According to r2SCAN, Ca$_{2}$AgSn$_{3}$ [#8] has an imaginary part of the interband dielectric function at 0.5 eV of 48, an imaginary part of the interband dielectric function at 0.75 eV of 41, an imaginary part of the interband dielectric function at 1 eV of 33, an imaginary part of the interband dielectric function at 1.25 eV of 29, an imaginary part of the interband dielectric function at 1.5 eV of 22 and an imaginary part of the interband dielectric function at 2 eV of 22.
According to r2SCAN, Ca$_{2}$PdIn$_{3}$ [#194] has an imaginary part of the interband dielectric function at 3 eV of 9.9 and an imaginary part of the interband dielectric function at 5 eV of 5.1.
According to r2SCAN, In$_{12}$Sn$_{6}$Bi [#166] has an imaginary part of the interband dielectric function at 0.5 eV of 209, an imaginary part of the interband dielectric function at 0.75 eV of 134, an imaginary part of the interband dielectric function at 1 eV of 81, an imaginary part of the interband dielectric function at 1.25 eV of 60, an imaginary part of the interband dielectric function at 1.5 eV of 45 and an imaginary part of the interband dielectric function at 2 eV of 23.
According to r2SCAN, HfZr$_{6}$Zn [#200] has an imaginary part of the interband dielectric function at 3 eV of 12 and an imaginary part of the interband dielectric function at 5 eV of 6.7.